DFT results

hydrogen interstitial near the heterointerface of an amorphous HfO₂ film on amorphous In₃GaZn₂O₈, in a-HfO₂ 0.2 Å from interface 1, bound to 1 O at charge +1, to 1 In + 1 Zn at charge -1, Fermi energy at the a-In₃GaZn₂O₈ valence-band edge, against the isolated H₂ molecule
functional: HSE06
remark: one site in one model; not checked against measurements
defect formation energy in charge state +1: -2.82 eV
defect formation energy in charge state -1: 2.99 eV

N-precovered Mo(110) (10.7 N per nm²) with adsorbed Mo(CO), slab cell with a surface area of 1.12 nm²
functional: rev-vdW-DF2
remark: this method missed its lab check on clean surfaces; the surface itself rearranges; the layer has a lower arrangement that the search missed
formation energy ΔE_f with respect to solid molybdenum and gaseous CH₄, H₂O and H₂: 0.99 eV
change in adsorption energy relative to the clean surface (positive = weaker binding): -0.71 eV

one N atom replacing one O atom in amorphous In-Ga-Zn oxide (In:Ga:Zn atomic ratio 10:1:1), E_F = E_CBM, chemical potentials from ½N₂ and ½O₂, O site with bonds of 1.97 Å to Zn, 2.13 and 2.21 Å to In and 2.15 Å to Ga before substitution
functional: r2SCAN
remark: a learned potential made the glass; not checked against measurements, and a related check on crystals missed; a single hole may be bound too weakly; one site in one model
formation energy in charge state 0: 4.54 eV

cyclic surface species [CH₂CH₂CH₂CH₂CH] on the Si termination of NiSi₂(111)
functional: optB88-vdW//rev-vdW-DF2
remark: the same calculation in rev-vdW-DF2 missed its lab check
formation energy relative to CH₄(g) and H₂(g): 2.86 eV

CH3N(C)CH2CNCH adsorbed on Co(0001)
functional: r2SCAN+rVV10//rev-vdW-DF2
remark: the same calculation in rev-vdW-DF2 missed its lab check; its magnetic state may differ from rev-vdW-DF2's
formation energy referenced to gas-phase CH₄, NH₃ and H₂: 7.69 eV

MoH(ads) on hex. MoSi₂(101̄1) (Si-term.)
functional: optB88-vdW//rev-vdW-DF2
remark: the same calculation in rev-vdW-DF2 missed its lab check
ΔE_form with Mo(s) and H₂(g) as reference states: 0.80 eV

adsorbed SiFCH₃ on W(110)
functional: rev-vdW-DF2
remark: this method missed its lab check
formation energy referenced to gas-phase CH₄, SiH₄, HF and H₂: -2.25 eV

adsorbed CHNC on Ir(111)
functional: RPBE//rev-vdW-DF2
remark: the same calculation in rev-vdW-DF2 missed its lab check
formation energy referenced to gas-phase CH₄, NH₃ and H₂: 4.32 eV